Computed values

A (0 1 0)-oriented surface of Rb3NbTe2Se2 (Pnma, orthorhombic) was studied in r2SCAN+rVV10, where its γ_surf equals 0.2 J/m².

A (1 0 1)-oriented surface of chalcopyrite CuGaS2 (I-42d, tetragonal) was studied in HSE06, as a correction to r2SCAN+rVV10, where its E_vac − E_VBM (HSE06) equals 5.93 eV and its HSE06 electron affinity equals 3.73 eV.

Sr5Nb3O12F (P63/m) was studied in r2SCAN+rVV10, where its ΔH_f equals -3.3 eV/atom.

Within r²SCAN, MoZn (Fd-3m, cubic) is found to have a ΔH_f of 0.1 eV/atom.

Ag at an interstitial site in Li3BS3 (Pnma, orthorhombic) was studied in r²SCAN, where its binding energy of an extra silver atom to the host lattice equals -2.44 eV, its volume change on inserting one Ag atom equals 5.4 Å3 and its change in total magnetic moment of the cell on adding one Ag atom equals 1 Bohr magnetons.

The (001) surface of La3Pd3Al (Cmcm) was studied in r²SCAN, where its γ_surf equals 1.0 J/m².

Within r2SCAN+rVV10, AgAlSnSe4 (I-4, tetragonal) is found to have a minimum anti-site pair energy of 0.24 eV.

Sc2GeTe4 (C2/m) was studied in r²SCAN, where its ε_elec from r2SCAN equals 13.59.

Within r2SCAN+U+rVV10, ZrMoO4 (P2/c, monoclinic) is found to have a ΔH_f of -2.9 eV/atom.

Within r²SCAN, MgO2 (Pa-3) is found to have a total (electronic + ionic) dielectric constant of 6.

Within r²SCAN, PtCdSi (P4/nmm, tetragonal) is found to have a shear modulus of elasticity of 23 GPa and a Young's modulus of elasticity of 64 GPa.

BaHf(BO3)2 (R-3c, rhombohedral) was studied in a search for hops corrected in HSE06 (with a learned potential, which alone relaxed some or all structures) (remark: here with no correction for the supercell's size), where its HSE06 migration barrier of interstitial Cu along the lowest-energy path equals 0.146 eV.